Computed values

We ran RPBE at r2SCAN's lattice on a defect pair of As incorporated on the Si sublattice and Cl incorporated on the C sublattice in 4H-silicon carbide (4H structure, net charge +2, Cs-symmetric geometry) and found that its mean distance from Cl to 3 Si neighbours (for the defect's Cl) is 2.251 Å.